Crystal & Space group & Theory & Result \\
\hline
tetragonal ordered Ba0.5Sr1.5InO3Cl & #113 & r²SCAN+rVV10 & elastic shear modulus 41 GPa; E 106 GPa \\
trigonal RbNi6In4 & #164 & r²SCAN+rVV10 & ΔE_f -0.12 eV per atom \\